DFT results

S trapped at a vacancy of Al in Ni3Al (Pm-3m) (S next to 12 Ni) was studied in r²SCAN (remark: not checked against measurements; run without spin, though r2SCAN would give the crystal moments), where its vacancy trapping energy of interstitial sulfur neglecting zero-point energy (positive when trapping is favorable) equals 2.99 eV and its Eb of interstitial S to the vacancy (with ZPE, Eb > 0 for attraction) equals 3.05 eV. Within RPBE, S trapped at a vacancy in Co (Fm-3m) (ferromagnetic, S next to 12 Co) (remark: not checked against measurements; it has a very soft mode at the vacancy, so its vibrations are rough) is found to have an Eb of interstitial S to the vacancy (with ZPE, Eb > 0 for attraction) of 2.71 eV.